Simulation summary

We ran scalar-relativistic r2SCAN on an isolated pair of neutral Be and Zn atoms (lowest electronic state found, spin-unrestricted) and found that its expectation value of the total spin-squared operator S² at r = 0.8 Å is 2.02, its expectation value of the total spin-squared operator S² at r = 0.9 Å is 2.02, its expectation value of the total spin-squared operator S² at r = 1 Å is 2.02, its expectation value of the total spin-squared operator S² at r = 1.1 Å is 2.01, its expectation value of the total spin-squared operator S² at r = 1.2 Å is 2.01 and its expectation value of the total spin-squared operator S² at r = 1.3 Å is 2.01.

We ran scalar-relativistic r2SCAN on a pair of neutral S and Sn atoms in vacuum (lowest-lying state found, unrestricted orbitals) and found that its expectation value of the total spin-squared operator S² at r = 1.2 Å is 0.00, its expectation value of the total spin-squared operator S² at r = 1.3 Å is 0.00, its expectation value of the total spin-squared operator S² at r = 1.4 Å is 0.00, its expectation value of the total spin-squared operator S² at r = 1.5 Å is 0.00, its expectation value of the total spin-squared operator S² at r = 1.6 Å is 0.00 and its expectation value of the total spin-squared operator S² at r = 1.8 Å is 0.00.

We ran scalar-relativistic r2SCAN on an isolated pair of neutral Si and Ru atoms (lowest electronic state found, spin-unrestricted) and found that its expectation value of the total spin-squared operator S² at r = 1.8 Å is 2.03 and its expectation value of the total spin-squared operator S² at r = 2 Å is 2.08.

We ran scalar-relativistic r2SCAN on an isolated pair of neutral Ge and Pb atoms (lowest electronic state found, spin-unrestricted) and found that its expectation value of the total spin-squared operator S² at r = 0.35 Å is 2.01, its expectation value of the total spin-squared operator S² at r = 0.4 Å is 1.00, its expectation value of the total spin-squared operator S² at r = 0.45 Å is 1.04, its expectation value of the total spin-squared operator S² at r = 0.5 Å is 2.01, its expectation value of the total spin-squared operator S² at r = 0.6 Å is 2.01 and its expectation value of the total spin-squared operator S² at r = 0.7 Å is 2.00.